Q: What does DFT-LDA give for a 2D slab of PdTa$_2$S$_5$?
A: The work function is 5.82 eV.

Q: What does r2SCAN meta-GGA give for a 2D slab of TaMoO$_4$ (under an in-plane biaxial strain of -1.5%)?
A: The work function is 7.58 eV.

Q: What does DFT (PBEsol) give for a sheet of SnSiSSe3 (on the lattice of SnGeSSe3) (remark: doubtful)?
A: The work function is 5.70 eV.

Q: What does DFT (PBE) give for a sheet of NbWSe3S (+1.6% biaxial strain in its plane)?
A: The work function is 5.48 eV.